First-principles data

Q: What does DFT-r2SCAN give for 2H-NbS2 (space group P6_3/mmc) (remark: doubtful: it includes the strain energy of another functional's geometry)?
A: The relative energy E_rel (reference: R3m structure) is 0.19 meV/atom.

Task: estimate the DFT (LDA) result for tetragonal GeSc2Te4 (space group I-4m2) (remark: doubtful: it includes the strain energy of another functional's geometry).
Answer: relative energy E_rel (reference: R3m structure) 37.23 meV/atom